Calculations on Hf(NO3)4 adsorbed on a full inhibitor layer of aniline (bound by aniline + OH* → C6H6N* + H2O; 4.2 per nm²), less one molecule per cell, on amorphous HfO₂ with 6.7 OH/nm² (1.19 nm² supercell) with r2SCAN+rVV10 (remark: one patch of a glass that a learned potential made) yield a nearest-neighbour distance from the molecule's O to inhibitor H of 2.48 angstrom, a Δz of the precursor's Hf from the undisturbed layer's top heavy atom, positive above it of 0.1 angstrom and a net molecular charge in the adsorbed state (Bader partitioning) of -0.08 e.